Simulation summary

crystal, symmetry, functional, energy relative to bcc [meV/atom]
hcp V, -, PET-OMat-S (machine-learned potential), 241.6
Xe, Fm-3m, vdW-DF3-opt2, -9.27